formula, symmetry, functional, result
InYTe2, R3m, LAK, calculated lowest direct band-gap energy E_dir 1.450 eV
CaLaPdAg, F-43m, MACE-MPA-0 (machine-learned potential), formation energy -0.52 eV atom⁻¹
GaAlNP, Pmc21, MS0, formation energy -0.65 eV atom⁻¹
La3HfSc2Ga6, Cmmm, BLYP, density of states within about 0.4 eV of the Fermi energy 0.710 states/eV per atom